The band of the bend of GeH bonded to three Ge (4 modes per cell) at the reacting site after the step Ge-H* + MoO2Cl2 → Ge-MoO2Cl* + HCl on Ge(100)-(2×1)-H phase with all dimers doubly occupied as H–Ge–Ge–H (cell area 1.3 nm²) was studied in GGA-PBEsol (remark: the product may have lower forms), where its intensity-weighted ⟨ν̃_harm⟩ equals 523 cm⁻¹. Within RPBE at r2SCAN's lattice, Ag on Si's site next to interstitial H in diamond cubic Si (Fd-3m) (charge -1, Cs symmetry, local vibrational mode: the highest of 2, mainly a stretch of Si-H) (remark: rough, as the stretch pulls hard on its neighbours) is found to have a harmonic vibrational frequency (64-site supercell, single k-point) of 1695 cm⁻¹.